At the DFT (PBEsol) level, ordered Zr0.5Ti0.5Si [Pmmn, #59] (under 8 GPa) shows a volume of 15.3 Å³/atom. At the optB86b-vdW level, Ga3PAs2 [P3m1, #156] (ε_biax = -0.75% in the (0001) plane) shows a calculated smallest direct gap of 0.512 eV. According to DFT (PBE), ordered AlP0.5As0.5 [P3m1, #156] has an electron effective mass of 0.38 m_e. At the DFT (LDA) level, Ba2GaFeO4F2 [I4/mmm, #139] (using the Ba2ScGaO4F2 cell parameters) shows a magnetic moment of 0.47 μB/atom. At the DFT (r2SCAN) level, HfZr2TiO8 [C222, #21] (-0.8% [001] uniaxial strain) shows an energy relative to the unstrained cell of 0.359 meV/atom and a uniaxial stress, positive in tension of -1.051 GPa. According to DFT (PBE), ordered Hf0.75Ti0.25O2 [P-4m2, #115] has a lattice constant a of 3.557 Å, a lattice constant c of 10.52 Å, a density of 8.871 g/cm³ and a mean distance to the nearest neighbour of 2.027 Å. At the PET-MAD-S 1.6 (machine-learned potential) level, ordered Si0.25Ge0.75O2 [C2, #5] (ε_biax = -2.4% in the (010) plane) shows an energy relative to the unstrained cell of 2.335 meV/atom and a mean in-plane stress, positive in tension of -1.102 GPa. According to DFT (LDA), NaLiTa2O6 [Fm-3m, #225] (remark: doubtful) has a hole mass (harmonic mean over directions) of 1.599 m_e. At the PBE+D3(BJ) level, tungsten sulfide selenide (WSeS) [P-3m1, #164] shows a lattice constant a of 3.214 Å, a lattice constant c of 24.94 Å, a density of 8.776 g/cm³, a mean distance to the nearest neighbour of 2.473 Å, a shortest distance from S to its first shell of neighbours of 2.420 Å and a longest distance from S to its first shell of neighbours of 2.421 Å. At the GFN1-xTB (tight binding) level, SnGe5 [C2/m] (-1% biaxial strain in the (001) plane) shows a volume of 25.2 Å³/atom. At the DFT (PBEsol) level, Sr2PbSnO6 [Fm-3m, #225] (using the Sr2TiSnO6 cell parameters) (remark: doubtful) shows a hole mass (harmonic mean over directions) of 0.514 m_e. According to DFT (PBE), ZrTa2C3 [C2/m] has a density of states within about 0.4 eV of the Fermi level of 0.288 states/eV per atom and an energy relative to the Immm order of -9.074 meV/atom. At the vdW-DF-C09 level, Sc2GeSb2Te7 [P-3m1] shows a volume of 30.4 Å³/atom. According to DFT (PBEsol), FeCo2Pt [Pmm2, #25] (+1.6% [010] uniaxial strain) has a longest distance from Fe to its first shell of neighbours of 2.628 Å and a mean transverse strain of -0.395 %. At the r²SCAN+rVV10 level, ordered W0.5Mo0.5O3 [Pmn2_1, #31] (ε_biax = +1% in the (010) plane) shows an electron effective mass of 0.95 m_e. According to HSE06@PBE, spinel CdIn2O4 [Fd-3m] has a calculated band gap of 2.26 eV. At the EAM (force field) level, NiAl2 [C2/m, #12] (biaxially strained by -2.25% in the (001) plane, cell otherwise fixed) shows an energy relative to the unstrained cell of 15.66 meV/atom and a mean in-plane stress, positive in tension of -9.116 GPa. At the DFT (PBEsol) level, Na6S5O [P31m, #157] (ε_biax = -0.5% in the (0001) plane) shows a calculated smallest direct gap of 1.256 eV. According to DFT (PBE), an isolated sheet of ordered In0.5Ga0.5Se (ε = +3.2% along the shortest lattice translation, zero transverse strain) has an energy relative to the unstrained cell of 5.385 meV/atom and a uniaxial stress, positive in tension of 1.673 N/m. At the DFT (PBE) level, Ni2InSb [P2_1, #4] shows a calculated band gap of 0.00 eV. At the HSEsol level, zinc-blende mercury(II) selenide [F-43m, #216] (under 2 GPa) shows a calculated band gap of 0.00 eV. As measured, HgSe (F-43m) at ambient pressure has a band gap of 0.0 eV (zero-gap material). According to DFT (LDA), B6AsSb5 [P3m1, #156] has a formation energy of 0.35 eV/atom. According to PET-OMat-S (machine-learned potential), Mn2NCl [P3m1, #156] (remark: without LO-TO splitting) has a highest zone-center phonon of 622 cm-1. According to DFT (PBEsol), WNb [Cmmm, #65] has a density of states within about 0.2 eV of the Fermi level of 0.582 states/eV per atom and a mean Fermi velocity of 7.987 10⁵ m/s.